Calculated properties

- CrSn [P213], on the lattice of CrGe: PBEsol+DMFT long-time d-shell moment in the paramagnet (maximum over sites) 0.816 μ_B, largest instantaneous d-electron local moment 2.113 μ_B, ratio of the quasiparticle effective mass to the band mass 1.888
- CrCsTe$_{2}$ [R3m, No. 160], at 1.5 GPa: PBEsol+DMFT long-time d-shell moment in the paramagnet (maximum over sites) 3.350 μ_B, largest instantaneous d-electron local moment 3.552 μ_B
- In$_{5}$Co$_{4}$Fe [P4/mmm, No. 123]: PBEsol+DMFT long-time d-shell moment in the paramagnet (maximum over sites) 1.782 μ_B, largest instantaneous d-electron local moment 2.268 μ_B, ratio of the quasiparticle effective mass to the band mass 2.799
- NiAlNa$_{2}$O$_{4}$ [P2/m, No. 10], at 4 GPa: PBEsol+DMFT (remark: not the ground state) long-time d-shell moment in the paramagnet (maximum over sites) 0.949 μ_B, largest instantaneous d-electron local moment 1.365 μ_B, ratio of the quasiparticle effective mass to the band mass 3.588
- PdNbTa [P4/nmm, No. 129], under biaxial strain of -1.5% in the (001) plane: PBEsol+DMFT long-time d-shell moment in the paramagnet (maximum over sites) 0.052 μ_B, largest instantaneous d-electron local moment 1.725 μ_B, ratio of the quasiparticle effective mass to the band mass 1.050
- W3MoN4 [Fdd2]: PBEsol+DMFT long-time d-shell moment in the paramagnet (maximum over sites) 0.077 μ_B, largest instantaneous d-electron local moment 1.707 μ_B, ratio of the quasiparticle effective mass to the band mass 1.040
- Mn$_{3}$Si [Fm$\bar{3}$m, No. 225]: PBEsol+DMFT long-time d-shell moment in the paramagnet (maximum over sites) 2.677 μ_B, largest instantaneous d-electron local moment 3.037 μ_B
- FeGe$_{2}$F$_{6}$ [P$\bar{1}$, No. 2], biaxially strained by -3% in the (001) plane, cell otherwise fixed: PBEsol+DMFT long-time d-shell moment in the paramagnet (maximum over sites) 3.913 μ_B, largest instantaneous d-electron local moment 3.924 μ_B
- Al$_{2}$MnV [P4/mmm, No. 123], under biaxial strain of -3% in the (001) plane: PBEsol+DMFT long-time d-shell moment in the paramagnet (maximum over sites) 2.343 μ_B, largest instantaneous d-electron local moment 2.805 μ_B
- Pd$_{3}$IrFe$_{4}$ [P4/mmm, No. 123]: PBEsol+DMFT long-time d-shell moment in the paramagnet (maximum over sites) 2.819 μ_B, largest instantaneous d-electron local moment 2.952 μ_B
- Cu$_{5}$V [Cmmm, No. 65]: PBEsol+DMFT long-time d-shell moment in the paramagnet (maximum over sites) 2.551 μ_B, largest instantaneous d-electron local moment 2.962 μ_B
- ordered Ta$_{3}$W$_{0.5}$Mo$_{0.5}$ [Cmmm, No. 65]: PBEsol+DMFT long-time d-shell moment in the paramagnet (maximum over sites) 0.084 μ_B, largest instantaneous d-electron local moment 1.721 μ_B, ratio of the quasiparticle effective mass to the band mass 1.014
- Fe$_{6}$CGe$_{2}$ [P$\bar{6}$2m, No. 189]: PBEsol+DMFT long-time d-shell moment in the paramagnet (maximum over sites) 1.516 μ_B, largest instantaneous d-electron local moment 2.139 μ_B, ratio of the quasiparticle effective mass to the band mass 3.336
- Ag2CoAl3 [P3m1]: PBEsol+DMFT long-time d-shell moment in the paramagnet (maximum over sites) 0.549 μ_B, largest instantaneous d-electron local moment 1.490 μ_B, ratio of the quasiparticle effective mass to the band mass 1.694
- TiGaCu$_{2}$S$_{4}$ [I$\bar{4}$, No. 82]: PBEsol+DMFT long-time d-shell moment in the paramagnet (maximum over sites) 0.935 μ_B, largest instantaneous d-electron local moment 1.578 μ_B, ratio of the quasiparticle effective mass to the band mass 2.647
- Cu$_{2}$BaO$_{3}$ [Cmmm, No. 65]: PBEsol+DMFT long-time d-shell moment in the paramagnet (maximum over sites) 0.787 μ_B, largest instantaneous d-electron local moment 0.918 μ_B
- Ti3Fe2Co [Cm]: PBEsol+DMFT long-time d-shell moment in the paramagnet (maximum over sites) 0.969 μ_B, largest instantaneous d-electron local moment 1.994 μ_B, ratio of the quasiparticle effective mass to the band mass 1.843
- NiSrO$_{2}$ [Cmcm, No. 63], using the SrZnO$_{2}$ cell parameters: PBEsol+DMFT long-time d-shell moment in the paramagnet (maximum over sites) 1.889 μ_B, largest instantaneous d-electron local moment 1.923 μ_B
- Fe$_{3}$Si [Fm$\bar{3}$m, No. 225]: PBEsol+DMFT long-time d-shell moment in the paramagnet (maximum over sites) 2.359 μ_B, largest instantaneous d-electron local moment 2.620 μ_B
- Al$_{2}$CuPt$_{2}$CoTi$_{2}$ [P$\bar{4}$m2, No. 115]: PBEsol+DMFT (remark: not the ground state) long-time d-shell moment in the paramagnet (maximum over sites) 1.324 μ_B, largest instantaneous d-electron local moment 1.694 μ_B
- Cu$_{2}$Sr$_{2}$O$_{5}$ [Pbam, No. 55], -2.4% strain applied along the [100] axis: PBEsol+DMFT long-time d-shell moment in the paramagnet (maximum over sites) 0.055 μ_B, largest instantaneous d-electron local moment 0.862 μ_B, ratio of the quasiparticle effective mass to the band mass 1.157
- SrNi2SiGe [I4mm]: PBEsol+DMFT long-time d-shell moment in the paramagnet (maximum over sites) 0.065 μ_B, largest instantaneous d-electron local moment 0.975 μ_B, ratio of the quasiparticle effective mass to the band mass 1.182
- AlCuF$_{6}$ [P$\bar{3}$, No. 147], biaxially strained by -2.4% in the (0001) plane, cell otherwise fixed: PBEsol+DMFT long-time d-shell moment in the paramagnet (maximum over sites) 1.801 μ_B, largest instantaneous d-electron local moment 1.848 μ_B
- Sn2MnSe3S3 [Cm], +1.5% biaxial strain in the (001) plane: PBEsol+DMFT long-time d-shell moment in the paramagnet (maximum over sites) 3.441 μ_B, largest instantaneous d-electron local moment 3.644 μ_B